DFT results

Formula, Space group, Case, Method, Result
Pd₃InSn₂, "P6/mmm, no. 191", -, WC, N(E) within ~0.2 eV of EF 0.277 states/eV per atom
Co2Pt3Ni2, R3m, -, BEEF-vdW, N(E) within ~0.2 eV of EF 1.224 states/eV per atom; spin polarisation in the vicinity of the Fermi level -65.42 %; largest single-site spin moment (m_max) 1.850 Bohr magnetons
NiPt₃Te₄, "Fmmm, no. 69", "ε_biax = +3% in the (001) plane, all other strains zero", WC, N(E) within ~0.2 eV of EF 0.396 states/eV per atom
HfWAg, "P4/nmm, no. 129", in the unit cell of HfTaAg, r²SCAN+SOC, N(E) within ~0.2 eV of EF 0.458 states/eV per atom
Sc2HfPd, P4/mmm, -, MS2, N(E) within ~0.2 eV of EF 1.123 states/eV per atom; Fermi-surface average of vF 2.924 10⁵ m/s
Ta₂W₃N₅, "Amm2, no. 38", under biaxial strain of -1% in the (001) plane, r2SCAN, N(E) within ~0.2 eV of EF 0.354 states/eV per atom; energy difference ΔE with respect to the unstrained lattice 5.623 meV/atom; average in-plane stress (tensile positive) -8.489 GPa
Ti₄Pt₅Pd, "P4/mmm, no. 123", -, LDA, N(E) within ~0.2 eV of EF 1.107 states/eV per atom
copper(II) chloride, -, "ultrathin sheet, +1.2% in-plane uniaxial strain perpendicular to the shortest lattice vector", LDA, N(E) within ~0.2 eV of EF 1.029 states/eV per atom; largest single-site spin moment (m_max) 0.000 Bohr magnetons